DFT results

monoclinic Ca3P14Si8 (#14), N-for-P substitution, 4e site at (0.42, 0.68, 0.72), most favorable growth conditions for the defect; r2SCAN with HSE06 band edges; defect formation enthalpy with the Fermi energy at midgap: 1.67 eV
C10H18N2O8Zn (P21/c), self-trapped hole; r2SCAN+rVV10; trapping energy E_trap: 0.50 eV; energy level above the valence band maximum: 1.21 eV; lattice deformation energy: 0.71 eV; hopping barrier: 0.50 eV
(11-20)-oriented hexagonal CuS7SiY3 surface (#173), top layer Y (out of YS), then Y, S (out of YS) and S; r²SCAN; outward shift δz of outer Y atoms with respect to mid-slab: -0.62 angstrom
La5Ir2 (C2/c), neutral Ir vacancy, Ir-rich; r²SCAN; unrelaxed E_form: 2.60 eV; total magnetic moment change ΔM: 0.2 μB
Nb2O2(SO4)3 (Pna21), F on O's site, site 4a at 0.12 0.65 0.23; HSE (remark: further charges may be stable); donor level (+/0) above Ev: 3.16 eV; donor level (+/0) below Ec: 1.58 eV
rhombohedral Al3NO3 (#166), native N interstitial; HSE (remark: further charges may be stable); acceptor level (0/-) above Ev: 3.19 eV; acceptor level (0/-) below Ec: 2.67 eV; transition level (-/3-) above Ev: 3.44 eV; transition level (-/3-) below Ec: 2.41 eV
(110)-oriented MgCu2-type lanthanum dialuminide surface, top layer Al, then LaAl and, on the other side, top layer LaAl, then Al; r²SCAN; average surface energy of the two slab faces: 1.23 J m-2; average isotropic surface stress (positive = tensile): 1.1 N/m
LiNbO3-type ZnTiO3 (R3c), Al on Zn's site; r2SCAN with HSE06 band edges (remark: further charges may be stable); zero-phonon line energy E_ZPL for capture of a hole by the defect with charge 0: 3.81 eV; Franck–Condon shift for hole capture at charge 0: 0.73 eV; mean phonon energy ħω for hole capture at q = 0: 79 meV; lower bound on the Huang–Rhys factor S for hole capture in charge state 0: 9.3; classical energy barrier for hole capture by multiphonon emission at charge 0: 3.21 eV; vertical emission energy for radiative hole capture by the 0 state: 3.07 eV
(10-10)-oriented hexagonal Ga3Sc5 surface (#193), top layer ScGa, then Sc and, on the other side, top layer Sc, then Sc and Ga; r²SCAN; average surface energy of the two slab faces: 1.40 J m-2; average isotropic surface stress (positive = tensile): 0.5 N/m
C49 TiSi2 (Cmcm), dilute Ta solute; r²SCAN (remark: it replaces Ti; with a chemical potential of -1.64 eV for the replaced atom); solution enthalpy referenced to the pure solute element: -0.94 eV
tetragonal Ca2Ge7O16 (#117), O-site vacancy, Wyckoff position 8i (0.0, 0.38, 0.25), at the chemical potential limit that most favours the defect; r2SCAN with HSE06 band edges (remark: further charges may be stable); defect formation energy at the valence band maximum (q = +2): -4.36 eV; defect formation energy at the valence band maximum (q = +1): -1.23 eV; defect formation energy at the valence band maximum (q = 0): 1.22 eV
(100)-oriented tetragonal GeSU surface (#129), top layer GeSU, then GeSU; r²SCAN; WF: 3.82 eV
Ba10Cu5O17 (P-1), (001) surface, ending in BaO over O (out of BaO) and Cu; r²SCAN; WF: 3.55 eV
rhombohedral moly disulfide; r2SCAN+rVV10; E_f: -0.99 eV per atom [experiment: MoS2 (P63/mmc): formation enthalpy = -275 kJ/mol (298 K)]
LiF, neutral F vacancy, rock-salt, charge 0, unpaired electrons: 1; r²SCAN (remark: not checked against measurements); defect formation energy (DFE) w.r.t. one half of a free F2 molecule: 7.50 eV
aluminium arsenide, H_{i} diffusion, zinc-blende, -1 charge state; r²SCAN; activation energy for 3D migration: 1.33 eV